Task: estimate the PBEsol result for LiBeP (lithium beryllium phosphide) (P4/nmm) (+1.5% uniaxial strain along [001]) (remark: doubtful).
Answer: c-axis phonon thermal conductivity κph at T = 300 K 4.478 W m⁻¹ K⁻¹

Task: estimate the r2SCAN result for LaGe2TaO8 (I-4) (remark: doubtful).
Answer: c-axis phonon thermal conductivity κph at T = 300 K 1.828 W m⁻¹ K⁻¹

Q: What does r2SCAN give for Sr3BN3 (P4/mmm) (remark: doubtful)?
A: The c-axis phonon thermal conductivity κph at T = 300 K is 3.397 W m⁻¹ K⁻¹.

Task: estimate the PBEsol result for AlScN2 (aluminum scandium nitride) (P-4m2) (remark: doubtful).
Answer: c-axis phonon thermal conductivity κph at T = 300 K 57.08 W m⁻¹ K⁻¹

Task: estimate the r2SCAN result for Cd3ZnTe4 (R3m) (remark: doubtful).
Answer: c-axis phonon thermal conductivity κph at T = 300 K 3.788 W m⁻¹ K⁻¹

Task: estimate the r2SCAN result for In3AlSb4 (indium aluminum antimonide) (P3m1) (remark: doubtful).
Answer: c-axis phonon thermal conductivity κph at T = 300 K 8.535 W m⁻¹ K⁻¹

Task: estimate the PBEsol result for HgZnSe2 (mercury zinc selenide) (R3m) (remark: doubtful).
Answer: c-axis phonon thermal conductivity κph at T = 300 K 1.365 W m⁻¹ K⁻¹

When Al0.5Ga0.5As (alloy, F-43m) is measured, the thermal conductivity is 11 W/(m K) (alloy).
Task: estimate the PBEsol result for chalcopyrite GaAlAs2 (I-42d) (remark: doubtful).
Answer: c-axis phonon thermal conductivity κph at T = 300 K 33.16 W m⁻¹ K⁻¹

Q: What does PBEsol give for Hg5SSe3Te (R3m) (remark: doubtful; metallic, and in good metals electrons carry most of the heat; the lattice part leaves out scattering by electrons, so may be too high)?
A: The c-axis phonon thermal conductivity κph at T = 300 K is 0.557 W m⁻¹ K⁻¹.

Q: What does PBEsol give for Hg7Se5Te2 (R3m) (remark: doubtful; metallic, and in good metals electrons carry most of the heat; the lattice part leaves out scattering by electrons, so may be too high)?
A: The c-axis phonon thermal conductivity κph at T = 300 K is 0.926 W m⁻¹ K⁻¹.

Q: What does r2SCAN give for LuGe2TaO8 (I-4) (remark: doubtful: two programs disagree under PBEsol)?
A: The c-axis phonon thermal conductivity κph at T = 300 K is 6.252 W m⁻¹ K⁻¹.

Task: estimate the r2SCAN result for CuAu-ordered GaAlN2 (at 12 GPa) (remark: doubtful: two programs disagree under PBEsol).
Answer: c-axis phonon thermal conductivity κph at T = 300 K 160.1 W m⁻¹ K⁻¹

Task: estimate the r2SCAN result for In5GaSb6 (indium gallium antimonide) (P-4m2) (remark: doubtful).
Answer: c-axis phonon thermal conductivity κph at T = 300 K 8.707 W m⁻¹ K⁻¹

Q: What does PBEsol give for CuGePSe (R3m) (remark: doubtful; metallic, and in good metals electrons carry most of the heat; the lattice part leaves out scattering by electrons, so may be too high)?
A: The c-axis phonon thermal conductivity κph at T = 300 K is 13.16 W m⁻¹ K⁻¹.

Task: estimate the r2SCAN result for Ga2Al3P2Sb3 (R3m) (remark: doubtful).
Answer: c-axis phonon thermal conductivity κph at T = 300 K 16.39 W m⁻¹ K⁻¹

Task: estimate the PBEsol result for AlBN2 (P-4m2) (at 7.5 GPa) (remark: doubtful: two programs disagree under PBEsol).
Answer: c-axis phonon thermal conductivity κph at T = 300 K 103.4 W m⁻¹ K⁻¹

Q: What does r2SCAN give for NaRhSSe (R3m) (remark: doubtful: two programs disagree under PBEsol)?
A: The c-axis phonon thermal conductivity κph at T = 300 K is 1.662 W m⁻¹ K⁻¹.